First-principles data

RuCp2 adsorbed on bare TiN(111), ending in Ti (coverage 1.08 per nm², intact) was studied in r²SCAN+rVV10 (remark: partly dissociated, with a bond stretched by over 18%; may include a change of the slab's magnetic state; the slab's magnetism is unchecked; the slab's magnetism is probably much exaggerated; at best metastable, as a reacted form is lower in r2SCAN+rVV10), where its largest adsorption-induced change in C-C bond length equals 0.139 Å and its largest change in C-H bond length on adsorption equals 0.071 Å.